First-principles data

NbPtS3Se in P3m1 | r2SCAN+rVV10 | density of states within about 0.2 eV of the Fermi level 0.382 states/eV per atom
Mn1 Ru2 V1 in P4/mmm, no. 123 | DFT-PBEsol | density of states within about 0.2 eV of the Fermi level 0.659 states/eV per atom | mean Fermi velocity 3.601 10⁵ m/s | spin polarisation near the Fermi level 15.75 % | shear modulus (Hill average) 114.7 GPa | Young's modulus (Hill average) 299.6 GPa | elastic constant C11 421.2 GPa